Calculated properties

Compound & System & Theory & Remark & Result \\
\hline
superlattice of alternating (001) layers of perovskite SrTiO3 and SrZrO3 & 3 and 1 cation planes in turn, stress-free, space group Pc, pseudocubic axes a ≤ b, single domain at 0 K and fixed strain & GGA-PBEsol & the same calculation in r2SCAN+rVV10 missed its lab check; the cell is polar, so this may be a frozen ferroelectric's response; omits the quantum motion that keeps real SrTiO3 non-polar & relative permittivity perpendicular to the layers, evaluated between ±1 MV/cm 96.9; induced polarization at 1 MV/cm perpendicular to the layers, stiffer sense 8.19 μC/cm2; energy density stored by a 1 MV/cm field perpendicular to the layers, in the stiffer (less polarizable) sense 3.98 J/cm³; polarization response to 1 MV/cm along the superlattice normal, in the softer sense 8.80 μC/cm2; stored energy density at 1 MV/cm applied perpendicular to the layers, softer field sense 4.36 J/cm³ \\
perovskite BaTiO3 with 1 Nd for Ba and 1 Al for Ti in 8 formula units & one quasi-random cell, stress-free, space group R3m, pseudocubic axes a ≤ b ≤ c, single domain at 0 K and fixed strain & DFT-LDA & the same calculation in r2SCAN+rVV10 missed its lab check; seems to include a switch that may be irreversible; the cell is polar, so this may be a frozen ferroelectric's response & effective dielectric constant along the c axis over a ±1 MV/cm field range 193; dielectric polarization induced by a c-axis bias of 1 MV/cm of the stiffer polarity 8.21 μC/cm2; charged energy density at 1 MV/cm along c, in the less polarisable sense 3.58 J/cm³; induced polarization at 1 MV/cm in the softer direction along the c axis 25.84 μC/cm2; c-axis energy storage density (ESD) at 1 MV/cm for the softer polarity 8.01 J/cm³ \\